## Ga2Ti6O (Fm-3m, #225)
DFT (r2SCAN) results
rms atomic displacement of titanium per Cartesian direction at 0 K: 0.042 angstrom
rms atomic displacement of gallium per Cartesian direction at 0 K: 0.040 angstrom
rms atomic displacement of oxygen per Cartesian direction at 0 K: 0.053 angstrom

## Bi2MgF12 (P-1)
r2SCAN+rVV10 results
rms atomic displacement of bismuth per Cartesian direction at 0 K: 0.033 angstrom
rms atomic displacement of magnesium per Cartesian direction at 0 K: 0.053 angstrom
rms atomic displacement of fluorine per Cartesian direction at 0 K: 0.067 angstrom

## AlCr2 (I4/mmm, #139)
DFT (r2SCAN) results
rms atomic displacement of chromium per Cartesian direction at 0 K: 0.039 angstrom
rms atomic displacement of aluminum per Cartesian direction at 0 K: 0.047 angstrom

## Sc2P3N7 (P-421m, #113)
DFT (r2SCAN) results
rms atomic displacement of scandium per Cartesian direction at 0 K: 0.043 angstrom
rms atomic displacement of phosphorus per Cartesian direction at 0 K: 0.036 angstrom
rms atomic displacement of nitrogen per Cartesian direction at 0 K: 0.051 angstrom

## Mg3TeO6 (R-3, #148)
DFT (r2SCAN) results
rms atomic displacement of magnesium per Cartesian direction at 0 K: 0.050 angstrom
rms atomic displacement of tellurium per Cartesian direction at 0 K: 0.027 angstrom
rms atomic displacement of oxygen per Cartesian direction at 0 K: 0.053 angstrom

## Cs2Mn(SO4)2·6H2O (P21/c)
r2SCAN+U results
rms atomic displacement of cesium per Cartesian direction at 0 K: 0.052 angstrom
rms atomic displacement of manganese per Cartesian direction at 0 K: 0.054 angstrom
rms atomic displacement of hydrogen per Cartesian direction at 0 K: 0.138 angstrom
rms atomic displacement of sulfur per Cartesian direction at 0 K: 0.051 angstrom
rms atomic displacement of oxygen per Cartesian direction at 0 K: 0.076 angstrom

## BaNb2O11P2 (R-3c, #167)
DFT (r2SCAN) results
rms atomic displacement of barium per Cartesian direction at 0 K: 0.042 angstrom
rms atomic displacement of niobium per Cartesian direction at 0 K: 0.034 angstrom
rms atomic displacement of phosphorus per Cartesian direction at 0 K: 0.040 angstrom
rms atomic displacement of oxygen per Cartesian direction at 0 K: 0.061 angstrom

## ErNaCl4 (P2/c, #13)
r2SCAN+rVV10 results
rms atomic displacement of sodium per Cartesian direction at 0 K: 0.075 angstrom
rms atomic displacement of erbium per Cartesian direction at 0 K: 0.040 angstrom
rms atomic displacement of chlorine per Cartesian direction at 0 K: 0.066 angstrom

## delafossite AlCuO2 (R-3m, #166)
DFT (r2SCAN) results
rms atomic displacement of copper per Cartesian direction at 0 K: 0.045 angstrom
rms atomic displacement of aluminum per Cartesian direction at 0 K: 0.042 angstrom
rms atomic displacement of oxygen per Cartesian direction at 0 K: 0.048 angstrom

## Ac2SrH4S2 (I4/mmm, #139)
DFT (r2SCAN) results
rms atomic displacement of strontium per Cartesian direction at 0 K: 0.043 angstrom
rms atomic displacement of actinium per Cartesian direction at 0 K: 0.030 angstrom
rms atomic displacement of hydrogen per Cartesian direction at 0 K: 0.148 angstrom
rms atomic displacement of sulfur per Cartesian direction at 0 K: 0.052 angstrom

## Ni3B7O13I (F-43c)
r2SCAN+U results
rms atomic displacement of nickel per Cartesian direction at 0 K: 0.046 angstrom
rms atomic displacement of boron per Cartesian direction at 0 K: 0.049 angstrom
rms atomic displacement of oxygen per Cartesian direction at 0 K: 0.047 angstrom
rms atomic displacement of iodine per Cartesian direction at 0 K: 0.043 angstrom

## Na2PdF4 (P21/c)
DFT (r2SCAN) results
rms atomic displacement of sodium per Cartesian direction at 0 K: 0.066 angstrom
rms atomic displacement of palladium per Cartesian direction at 0 K: 0.039 angstrom
rms atomic displacement of fluorine per Cartesian direction at 0 K: 0.067 angstrom

## HfK2F6 (C2/c, #15)
DFT (r2SCAN) results
rms atomic displacement of potassium per Cartesian direction at 0 K: 0.060 angstrom
rms atomic displacement of hafnium per Cartesian direction at 0 K: 0.031 angstrom
rms atomic displacement of fluorine per Cartesian direction at 0 K: 0.065 angstrom

## D022 VNi3 (I4/mmm)
DFT (r2SCAN) results
rms atomic displacement of vanadium per Cartesian direction at 0 K: 0.039 angstrom
rms atomic displacement of nickel per Cartesian direction at 0 K: 0.039 angstrom

## Al4CdO7 (C2/c, #15)
DFT (r2SCAN) results
rms atomic displacement of cadmium per Cartesian direction at 0 K: 0.037 angstrom
rms atomic displacement of aluminum per Cartesian direction at 0 K: 0.044 angstrom
rms atomic displacement of oxygen per Cartesian direction at 0 K: 0.056 angstrom

## Y2CaSe4 (Imma, #74)
r2SCAN+rVV10 results
rms atomic displacement of calcium per Cartesian direction at 0 K: 0.052 angstrom
rms atomic displacement of yttrium per Cartesian direction at 0 K: 0.040 angstrom
rms atomic displacement of selenium per Cartesian direction at 0 K: 0.043 angstrom

## InB5O10H2 (C2, #5)
DFT (r2SCAN) results
rms atomic displacement of indium per Cartesian direction at 0 K: 0.032 angstrom
rms atomic displacement of hydrogen per Cartesian direction at 0 K: 0.120 angstrom
rms atomic displacement of boron per Cartesian direction at 0 K: 0.049 angstrom
rms atomic displacement of oxygen per Cartesian direction at 0 K: 0.050 angstrom

## CaBa2B6O12 (R-3c, #167)
DFT (r2SCAN) results
rms atomic displacement of barium per Cartesian direction at 0 K: 0.039 angstrom
rms atomic displacement of calcium per Cartesian direction at 0 K: 0.048 angstrom
rms atomic displacement of boron per Cartesian direction at 0 K: 0.057 angstrom
rms atomic displacement of oxygen per Cartesian direction at 0 K: 0.064 angstrom

## InYO3 (P63cm, #185)
DFT (r2SCAN) results
rms atomic displacement of yttrium per Cartesian direction at 0 K: 0.035 angstrom
rms atomic displacement of indium per Cartesian direction at 0 K: 0.033 angstrom
rms atomic displacement of oxygen per Cartesian direction at 0 K: 0.055 angstrom

## Bi2(SeO4)(TeO3)2 (C2/c)
DFT (r2SCAN) results
rms atomic displacement of bismuth per Cartesian direction at 0 K: 0.035 angstrom
rms atomic displacement of tellurium per Cartesian direction at 0 K: 0.036 angstrom
rms atomic displacement of selenium per Cartesian direction at 0 K: 0.041 angstrom
rms atomic displacement of oxygen per Cartesian direction at 0 K: 0.068 angstrom

## M'-YTaO4 (P2/c)
DFT (r2SCAN) results
rms atomic displacement of yttrium per Cartesian direction at 0 K: 0.034 angstrom
rms atomic displacement of tantalum per Cartesian direction at 0 K: 0.027 angstrom
rms atomic displacement of oxygen per Cartesian direction at 0 K: 0.054 angstrom

## DyPt3B (P4mm)
DFT (r2SCAN) results
rms atomic displacement of dysprosium per Cartesian direction at 0 K: 0.035 angstrom
rms atomic displacement of platinum per Cartesian direction at 0 K: 0.030 angstrom
rms atomic displacement of boron per Cartesian direction at 0 K: 0.061 angstrom

## beta-MnO2 (P42/mnm, #136)
r2SCAN+U results
rms atomic displacement of manganese per Cartesian direction at 0 K: 0.033 angstrom
rms atomic displacement of oxygen per Cartesian direction at 0 K: 0.051 angstrom

## SrBa2B6O12 (R-3c, #167)
DFT (r2SCAN) results
rms atomic displacement of barium per Cartesian direction at 0 K: 0.039 angstrom
rms atomic displacement of strontium per Cartesian direction at 0 K: 0.042 angstrom
rms atomic displacement of boron per Cartesian direction at 0 K: 0.058 angstrom
rms atomic displacement of oxygen per Cartesian direction at 0 K: 0.065 angstrom

## Ba3Al5 (P63/mmc)
DFT (r2SCAN) results
rms atomic displacement of barium per Cartesian direction at 0 K: 0.046 angstrom
rms atomic displacement of aluminum per Cartesian direction at 0 K: 0.062 angstrom

## Ni4ZnO8 (R-3m, #166)
r2SCAN+U results
rms atomic displacement of zinc per Cartesian direction at 0 K: 0.044 angstrom
rms atomic displacement of nickel per Cartesian direction at 0 K: 0.034 angstrom
rms atomic displacement of oxygen per Cartesian direction at 0 K: 0.050 angstrom

## alpha-MgCl2 (R-3m, #166)
r2SCAN+rVV10 results
rms atomic displacement of magnesium per Cartesian direction at 0 K: 0.061 angstrom
rms atomic displacement of chlorine per Cartesian direction at 0 K: 0.057 angstrom

## PbPdDy (P-62m, #189)
DFT (r2SCAN) results
rms atomic displacement of dysprosium per Cartesian direction at 0 K: 0.036 angstrom
rms atomic displacement of palladium per Cartesian direction at 0 K: 0.043 angstrom
rms atomic displacement of lead per Cartesian direction at 0 K: 0.033 angstrom

## Bi2P4O13 (C2/c, #15)
DFT (r2SCAN) results
rms atomic displacement of bismuth per Cartesian direction at 0 K: 0.032 angstrom
rms atomic displacement of phosphorus per Cartesian direction at 0 K: 0.041 angstrom
rms atomic displacement of oxygen per Cartesian direction at 0 K: 0.062 angstrom

## FeMgF5 (P21/c, #14)
r2SCAN+U results
rms atomic displacement of magnesium per Cartesian direction at 0 K: 0.054 angstrom
rms atomic displacement of iron per Cartesian direction at 0 K: 0.039 angstrom
rms atomic displacement of fluorine per Cartesian direction at 0 K: 0.065 angstrom

## TmCsSiS4 (P212121, #19)
r2SCAN+rVV10 results
rms atomic displacement of cesium per Cartesian direction at 0 K: 0.051 angstrom
rms atomic displacement of thulium per Cartesian direction at 0 K: 0.036 angstrom
rms atomic displacement of silicon per Cartesian direction at 0 K: 0.048 angstrom
rms atomic displacement of sulfur per Cartesian direction at 0 K: 0.054 angstrom

## RuMgCa2O6 (P21/c, #14)
DFT (r2SCAN) results
rms atomic displacement of calcium per Cartesian direction at 0 K: 0.050 angstrom
rms atomic displacement of magnesium per Cartesian direction at 0 K: 0.048 angstrom
rms atomic displacement of ruthenium per Cartesian direction at 0 K: 0.030 angstrom
rms atomic displacement of oxygen per Cartesian direction at 0 K: 0.057 angstrom